clean (111) surface of platinum, surface Pt atom (bonded to 9 Pt, and to C of the adsorbate; 0.2 Å above the adsorbate-free surface's top heavy atom) beside the adsorbed product of the step AlMe2* → AlMe* + Me* (earlier: AlMe3 monomer dissociates at its bond to Me), adsorption density 0.94 nm⁻²; PBEsol ΔSCF on r2SCAN+rVV10 geometries (remark: its lab check passed, but had no case like this; one Me had left the Al atom beforehand, which the equation doesn't show; the program warned about the relaxation's electronic state; the product may have lower forms); Pt 4f7/2 binding energy (referenced to the Fermi level, calibrated to one measured line) 71.29 eV; ΔE_B(Pt 4f7/2) relative to the substrate line 0.23 eV